Calculated properties

Calculations on the gas-phase reaction TiCp2(NEt2)2 → TiCp2(NEt2) + NEt2 with PBE0-D3(BJ) yield a Ti-N distance to the leaving ligand in the reactant of 1.980 Å, a total Wiberg-Mayer bond order to the leaving ligand of 0.93, a relaxed force constant of the bond that breaks of 202 N/m, a Bader charge on the leaving ligand in the reactant of -0.50 e and an electronic dissociation energy to unrelaxed fragments of 261 kJ/mol.

With PBE0-D3(BJ), we obtain for the gas-phase reaction Ti(NMe2)3(Me-amd) → Ti(NMe2)2(Me-amd) + NMe2 (Me-amd: N,N'-dimethylacetamidinato) a Ti-N distance to the leaving ligand in the reactant of 1.922 Å, a total Wiberg-Mayer bond order to the leaving ligand of 0.93, a relaxed force constant of the bond that breaks of 271 N/m, a Bader charge on the leaving ligand in the reactant of -0.52 e and an electronic dissociation energy to unrelaxed fragments of 329 kJ/mol.

With PBE0-D3(BJ), we obtain for the gas-phase reaction Ti(NH2)4 → Ti(NH2)3 + NH2 a Ti-N distance to the leaving ligand in the reactant of 1.893 Å, a total Wiberg-Mayer bond order to the leaving ligand of 1.04, a relaxed force constant of the bond that breaks of 315 N/m, a Bader charge on the leaving ligand in the reactant of -0.55 e and an electronic dissociation energy to unrelaxed fragments of 396 kJ/mol.

Calculations on the gas-phase reaction Ti(C5Me5)(NEt2)3 → Ti(C5Me5)(NEt2)2 + NEt2 with PBE0-D3(BJ) yield a Ti-N distance to the leaving ligand in the reactant of 1.936 Å, a total Wiberg-Mayer bond order to the leaving ligand of 0.94, a relaxed force constant of the bond that breaks of 249 N/m, a Bader charge on the leaving ligand in the reactant of -0.52 e and an electronic dissociation energy to unrelaxed fragments of 326 kJ/mol.

With PBE0-D3(BJ), we obtain for the gas-phase reaction TiF(NMe2)3 → TiF(NMe2)2 + NMe2 a Ti-N distance to the leaving ligand in the reactant of 1.882 Å, a total Wiberg-Mayer bond order to the leaving ligand of 1.01, a relaxed force constant of the bond that breaks of 326 N/m, a Bader charge on the leaving ligand in the reactant of -0.48 e and an electronic dissociation energy to unrelaxed fragments of 355 kJ/mol.

Calculations on the gas-phase reaction Ti(NMe2)3(OH) → Ti(NMe2)2(OH) + NMe2 with PBE0-D3(BJ) yield a Ti-N distance to the leaving ligand in the reactant of 1.894 Å, a total Wiberg-Mayer bond order to the leaving ligand of 0.97, a relaxed force constant of the bond that breaks of 306 N/m, a Bader charge on the leaving ligand in the reactant of -0.51 e and an electronic dissociation energy to unrelaxed fragments of 352 kJ/mol.

Calculations on the gas-phase reaction Ti(NHMe)(NMe2)3 → Ti(NMe2)3 + NHMe with PBE0-D3(BJ) yield a Ti-N distance to the leaving ligand in the reactant of 1.913 Å, a total Wiberg-Mayer bond order to the leaving ligand of 0.94, a relaxed force constant of the bond that breaks of 289 N/m, a Bader charge on the leaving ligand in the reactant of -0.56 e and an electronic dissociation energy to unrelaxed fragments of 380 kJ/mol.

With PBE0-D3(BJ), we obtain for the gas-phase reaction Ti(NH2)3(NMe2) → Ti(NH2)3 + NMe2 a Ti-N distance to the leaving ligand in the reactant of 1.875 Å, a total Wiberg-Mayer bond order to the leaving ligand of 1.04, a relaxed force constant of the bond that breaks of 332 N/m, a Bader charge on the leaving ligand in the reactant of -0.48 e and an electronic dissociation energy to unrelaxed fragments of 349 kJ/mol.

Calculations on the gas-phase reaction TiH(NMe2)3 → TiH(NMe2)2 + NMe2 with PBE0-D3(BJ) yield a Ti-N distance to the leaving ligand in the reactant of 1.880 Å, a total Wiberg-Mayer bond order to the leaving ligand of 1.03, a relaxed force constant of the bond that breaks of 323 N/m, a Bader charge on the leaving ligand in the reactant of -0.49 e and an electronic dissociation energy to unrelaxed fragments of 368 kJ/mol.

Calculations on the gas-phase reaction Ti(NH2)2(NMe2)2 → Ti(NH2)(NMe2)2 + NH2 with PBE0-D3(BJ) yield a Ti-N distance to the leaving ligand in the reactant of 1.913 Å, a total Wiberg-Mayer bond order to the leaving ligand of 0.97, a relaxed force constant of the bond that breaks of 298 N/m, a Bader charge on the leaving ligand in the reactant of -0.58 e and an electronic dissociation energy to unrelaxed fragments of 407 kJ/mol.